* C$_2$H$_4$(ads) on RuAl(110) with Al/Ru termination: r2SCAN+rVV10//rev-vdW-DF2 (remark: the same calculation in rev-vdW-DF2 missed its lab check on binding energies; the slab's lower magnetic state isn't used) harmonic free energy of adsorption at 10 Pa (200 °C) -0.36 eV, harmonic free energy of adsorption at 10 Pa (300 °C) -0.11 eV, harmonic free energy of adsorption at 10 Pa (400 °C) 0.13 eV
* Al(CH3)ClF adsorbed on Al-terminated D023-ZrAl3(110): RPBE//rev-vdW-DF2 (remark: the same calculation in rev-vdW-DF2 missed its lab check on binding energies) harmonic free energy of adsorption at 10 Pa (200 °C) 0.07 eV, harmonic free energy of adsorption at 10 Pa (300 °C) 0.34 eV, harmonic free energy of adsorption at 10 Pa (400 °C) 0.60 eV
* cyclo[CH$_2$CH$_2$CH$_2$CH$_2$CH$_2$]* on Al-terminated Ni$_2$Al$_3$(10-11): rev-vdW-DF2 (remark: this method missed its lab check on binding energies) harmonic free energy of adsorption at 10 Pa (200 °C) 0.69 eV, harmonic free energy of adsorption at 10 Pa (300 °C) 0.92 eV, harmonic free energy of adsorption at 10 Pa (400 °C) 1.14 eV
* PtF$_6$_ads on platinum (111): RPBE//rev-vdW-DF2 (remark: the same calculation in rev-vdW-DF2 missed its lab check on binding energies) harmonic free energy of adsorption at 10 Pa (200 °C) -0.87 eV, harmonic free energy of adsorption at 10 Pa (300 °C) -0.61 eV, harmonic free energy of adsorption at 10 Pa (400 °C) -0.35 eV
* surface-bound AlH$_2$Cl on aluminum-terminated NiAl(100): optB88-vdW//rev-vdW-DF2 (remark: the same calculation in rev-vdW-DF2 missed its lab check on binding energies) harmonic free energy of adsorption at 10 Pa (200 °C) -1.37 eV, harmonic free energy of adsorption at 10 Pa (300 °C) -1.12 eV, harmonic free energy of adsorption at 10 Pa (400 °C) -0.87 eV
* NH$_3$ adsorbed on η2-CuAl(001) terminated by Al and Cu (axes b < c < a): r2SCAN+rVV10//rev-vdW-DF2 (remark: the same calculation in rev-vdW-DF2 missed its lab check on binding energies) harmonic free energy of adsorption at 10 Pa (200 °C) -0.10 eV, harmonic free energy of adsorption at 10 Pa (300 °C) 0.12 eV, harmonic free energy of adsorption at 10 Pa (400 °C) 0.34 eV
* SiBr3I adsorbed on Si/Ti-terminated C54-TiSi2(131) (axes a < b < c): rev-vdW-DF2 (remark: this method missed its lab check on binding energies; an adsorbate has partly split; some starts fell apart, so it may be short-lived) harmonic free energy of adsorption at 10 Pa (200 °C) -1.21 eV, harmonic free energy of adsorption at 10 Pa (300 °C) -0.95 eV, harmonic free energy of adsorption at 10 Pa (400 °C) -0.70 eV